With r2SCAN, we obtain for F6Mg2Mn in P4_2/mnm a theoretical density of 3.47 g/cm^3, a ΔE vs. competing phases of 8 meV per atom and a cohesive energy per atom of 4.84 eV atom⁻¹.
Calculations on YbHfO3 in Pnma with r2SCAN yield a theoretical density of 10.45 g/cm^3, a ΔE vs. competing phases of -32 meV per atom and a cohesive energy per atom of 7.00 eV atom⁻¹.
With PBE, we obtain for MnReZr in Imma a theoretical density of 11.37 g/cm^3, a ΔE vs. competing phases of -4 meV per atom, a cohesive energy per atom of 6.28 eV atom⁻¹ and a total density of states (TDOS) at EF of 0.87 per eV per atom.
Calculations on Al3CoNi3Si in R3 with r2SCAN yield a theoretical density of 6.14 g/cm^3, a ΔE vs. competing phases of 46 meV per atom, a cohesive energy per atom of 4.85 eV atom⁻¹ and a total density of states (TDOS) at EF of 0.20 per eV per atom.
With PBE, we obtain for BaBi2S4 in Cmc2_1 a theoretical density of 5.77 g/cm^3, a ΔE vs. competing phases of 24 meV per atom and a cohesive energy per atom of 3.64 eV atom⁻¹.
With r2SCAN+rVV10, we obtain for Li3NaS2 in P2_1/m a theoretical density of 1.92 g/cm^3 and a cohesive energy per atom of 3.45 eV atom⁻¹.
Calculations on BaCu2S2 in P-3m1 with r2SCAN yield a theoretical density of 5.44 g/cm^3 and a cohesive energy per atom of 4.18 eV atom⁻¹.
Calculations on Cr2O6Re in P4_2/mnm with r2SCAN yield a theoretical density of 6.98 g/cm^3, a ΔE vs. competing phases of 10 meV per atom and a cohesive energy per atom of 5.63 eV atom⁻¹.
Calculations on sodium tetrachlorocobaltate (Na2CoCl4) in Pnma with r2SCAN+U yield a theoretical density of 2.33 g/cm^3 and a ΔE vs. competing phases of 6 meV per atom.
With r2SCAN, we obtain for MgPbPd9Tl in I4mm a theoretical density of 11.89 g/cm^3, a ΔE vs. competing phases of 14 meV per atom, a cohesive energy per atom of 3.96 eV atom⁻¹ and a total density of states (TDOS) at EF of 0.70 per eV per atom.
Calculations on C2N2S2Zn in I-4 with r2SCAN yield a theoretical density of 2.08 g/cm^3, a ΔE vs. competing phases of 284 meV per atom and a cohesive energy per atom of 4.60 eV atom⁻¹.
Calculations on F8NbRe in Cmmm with r2SCAN yield a theoretical density of 5.54 g/cm^3, a ΔE vs. competing phases of 151 meV per atom and a cohesive energy per atom of 4.81 eV atom⁻¹.